Computed values

Task: estimate the HSE06 result for Mg on Ti's site next to interstitial H in tetragonal SrTiO3 in I4/mcm (charge 0, spin 1/2, about C1 symmetry, nucleus: O with 1 H at 1.82 Å, 1 Ti at 1.86 Å, 1 Mg at 2.07 Å and 3 Sr at 2.71 to 2.92 Å, 2.76 Å from the atom with the most spin) (remark: this charge is never the stable one; some of the distortion may be the host's own).
Answer: isotropic ¹⁷O hyperfine coupling a -10.6 MHz, axial ¹⁷O hyperfine coupling b (A∥ = a + 2b) -8.46 MHz, quadrupole coupling eQVzz/h of ¹⁷O 0.90 MHz, field-gradient asymmetry η 0.51, net spin on the atom (in its Voronoi cell) 0.049 electrons and net s spin on the atom (in its PAW sphere) 0.002 electrons

Task: estimate the PBEsol on HSE06 geometries result for the C<sub>O</sub>-Sn<sub>Hf</sub> complex in monoclinic hafnium dioxide in #14 (charge +1, spin 1/2, on the O site with 3 Hf at a mean 2.08 Å, about C1 symmetry, nucleus: O with 2 Hf at 1.99 to 2.10 Å and 1 Sn at 2.06 Å, 2.8 Å from the atom with the most spin) (remark: this charge is never the stable one).
Answer: isotropic ¹⁷O hyperfine coupling a -6.05 MHz, axial ¹⁷O hyperfine coupling b (A∥ = a + 2b) -3.83 MHz, quadrupole coupling eQVzz/h of ¹⁷O -1.49 MHz and net spin on the atom (in its Voronoi cell) 0.023 electrons

Task: estimate the HSE06 result for Ir<sub>In</sub> in bixbyite indium sesquioxide (charge +2, spin 1, on the In site with 6 O at a mean 2.18 Å, about Ci symmetry, nucleus: O with 1 Ir at 2.01 Å and 3 In at 2.23 to 2.28 Å, 2.01 Å from the atom with the most spin, mean of 2 alike).
Answer: isotropic ¹⁷O hyperfine coupling a -1.20 MHz, axial ¹⁷O hyperfine coupling b (A∥ = a + 2b) -3.56 MHz, quadrupole coupling eQVzz/h of ¹⁷O -5.22 MHz, field-gradient asymmetry η 0.11, net spin on the atom (in its Voronoi cell) 0.033 electrons and net p spin on the atom (in its PAW sphere) 0.019 electrons

Q: What does HSE06 give for the C<sub>O</sub>-Ti<sub>Hf</sub> complex in ordered Hf<sub>0.5</sub>Zr<sub>0.5</sub>O<sub>2</sub> in #7 (polar orthorhombic phase, Hf and Zr in alternate (001) planes, charge -1, spin 1/2, on the O site with 2 Hf and 1 Zr at a mean 2.11 Å, about C1 symmetry, nucleus: O with 1 Hf at 2.02 Å, 1 Ti at 2.09 Å and 1 Zr at 2.14 Å, 2.67 Å from the atom with the most spin) (remark: this charge is never the stable one)?
A: The isotropic ¹⁷O hyperfine coupling a is -10.9 MHz, the axial ¹⁷O hyperfine coupling b (A∥ = a + 2b) is -6.28 MHz, the quadrupole coupling eQVzz/h of ¹⁷O is 1.76 MHz, the field-gradient asymmetry η is 0.74, the net spin on the atom (in its Voronoi cell) is 0.038 electrons and the net s spin on the atom (in its PAW sphere) is 0.001 electrons.